Computed values

Compound & Space group & Theory & Density of electronic states g(E) within roughly 0.2 eV on either side of the Fermi level [states/eV per atom] & Spin polarization P close to the Fermi level [%] & Highest spin magnetic moment among all atomic sites [μB] \\
\hline
TaTiO$_{4}$ & R-3m & GGA-PBE & 0.711 & 95.61 & 0.807 \\
NbTiO$_{4}$ & I-4m2 & PBE+U & 0.573 & 56.37 & 0.337 \\